DFT results

We ran MACE-MPA-0 (machine-learned potential) on Sr2CaO2ClBr in I4mm and found that its Voigt–Reuss–Hill shear modulus is 23.63 GPa, its aggregate Young's modulus Y (VRH) is 61.17 GPa, its elastic tensor component C11 is 116.2 GPa, its elastic tensor component C12 is 43.91 GPa, its elastic tensor component C13 is 18.00 GPa and its elastic tensor component C33 is 73.81 GPa.

When Rh3CuIn4 in P4/mmm, tetragonal is calculated with DFT-PBEsol, the enthalpy of formation is -0.30 eV/atom.

We ran r²SCAN+SOC on Ge3SbGaTe6 in R3m, rhombohedral (remark: doubtful: it includes the strain energy of another functional's geometry) and found that its enthalpy of formation is -0.08 eV/atom.

When Na2CuPS4 in I-42m is calculated with DFT-HSE06, the lowest optical-branch frequency at the BZ center (negative for an imaginary mode) is 67.30 cm^-1.